DFT results

HSE06+D3(BJ) gives Bi2PoSe2 in R3m (remark: doubtful: it includes the strain energy of another functional's geometry) an E_f of -0.3 eV atom⁻¹.
PET-OMAD-S (machine-learned potential) gives CuIn2Sb2 in P21/c an E_f of 0.0 eV atom⁻¹.
SCAN gives Ge3Si3V2W in C2 (remark: doubtful: it includes the strain energy of another functional's geometry) an E_f of -0.2 eV atom⁻¹.
r2SCAN predicts that Al3AsGaSb3 in R3m has an E_f of -0.3 eV atom⁻¹.
HSE06 gives CSiGe2 in Pmn21 (remark: doubtful: it includes the strain energy of another functional's geometry) an E_f of 0.3 eV atom⁻¹.
LDA predicts that K2AgAuS2 in C2/m (remark: doubtful: it includes the strain energy of another functional's geometry) has an E_f of -0.7 eV atom⁻¹.
Measurements on ClNaO3 (P213) find a formation enthalpy of -358.6 kJ/mol (298 K). HSE06 predicts that cubic ClNaO3 (remark: doubtful) has an E_f of -0.6 eV atom⁻¹.
r2SCAN predicts that Ag3AuLa3 in Imm2 has an E_f of -0.4 eV atom⁻¹.
PBEsol predicts that Co4GaMn2V in Amm2 (remark: doubtful: it relaxed to a cell whose proportions differ from the given one's by over 8%) has an E_f of -0.2 eV atom⁻¹.
PBEsol predicts that Cs4Li4SSe3 in Cm (remark: doubtful: it relaxed to a cell whose proportions differ from the given one's by over 8%) has an E_f of -1.0 eV atom⁻¹.
PBEsol gives C2N5Nb4V3 in Imm2 an E_f of -1.0 eV atom⁻¹.
PBEsol gives RbSc2F7 in Cmmm an E_f of -3.8 eV atom⁻¹.
GAM gives As3Ba4Mg4O2P in Amm2 an E_f of -1.0 eV atom⁻¹.
LAK predicts that ZnSnO3 in Pnma (remark: doubtful: it includes the strain energy of another functional's geometry) has an E_f of -1.9 eV atom⁻¹.
PET-OMat-S (machine-learned potential) gives FeCuIr4Al8 in Pmmm an E_f of -0.6 eV atom⁻¹.
r2SCAN predicts that InSbSn in R3m has an E_f of 0.0 eV atom⁻¹.